Calculated properties

Formula	System	Functional	Remark	Result
amorphous InGaZnO_x (In/Ga/Zn molar ratio 4/2/3)	Zn atom (bonded to 4 O; to 5 O without the defect; 2.10 Å from the defect) at an O vacancy (charge 0; the missing O was bonded to 1 In, 1 Ga and 2 Zn; nearest metals Ga at 1.5 Å, Zn at 1.7 Å, Zn at 2.1 Å, In at 2.4 Å and Zn at 3.4 Å)	LAK on r2SCAN geometries	such values missed their lab check; a learned potential made the glass	⁶⁷Zn NQCC (C_Q) -21.5 MHz
amorphous In-Zn mixed oxide with a molar In-to-Zn ratio of 1:5	Zn atom (with a share of the trapped electrons; neighbours O at 2.05, 2.08 and 2.34 Å; H at 2.16 Å; nearest metal Zn at 2.52 Å; 1.7 Å from the defect) at an O vacancy holding one H (charge -1; as H on metal; the missing O was bonded to 1 In and 3 Zn; nearest metals Zn at 1.7 Å, Zn at 1.9 Å, In at 2.1 Å, Zn at 2.6 Å and Zn at 2.9 Å)	r2SCAN meta-GGA	such values missed their lab check; a learned potential made the glass; it may ionize in a larger cell; metals trap two of the electrons, and in HSE06 such forms are almost never as stable as charge +1; the sign means little, as η is near 1	⁶⁷Zn NQCC (C_Q) -18.9 MHz; asymmetry ηQ of the quadrupole coupling tensor 0.94
amorphous InGaZnO_x (In/Ga/Zn molar ratio 1/1/2)	Zn atom (neighbours O at 1.83, 1.93 and 2.02 Å; nearest metal In at 3.19 Å; 2.32 Å from the defect) at an O vacancy (charge +2; the missing O was bonded to 2 In and 2 Zn; nearest metals Zn at 2.3 Å, In at 2.3 Å, In at 2.3 Å, Zn at 2.8 Å and Zn at 3.2 Å)	HSE06 on r2SCAN geometries	such values missed their lab check; a learned potential made the glass	⁶⁷Zn NQCC (C_Q) 51.1 MHz; asymmetry ηQ of the quadrupole coupling tensor 0.79
amorphous InGaZnO_x (In/Ga/Zn molar ratio 4/1/1)	Zn atom (bonded to 4 O at 1.97 to 2.10 Å), pristine, quenched model 6	r2SCAN meta-GGA	such values missed their lab check; a learned potential made the glass	⁶⁷Zn NQCC (C_Q) 20.1 MHz; asymmetry ηQ of the quadrupole coupling tensor 0.56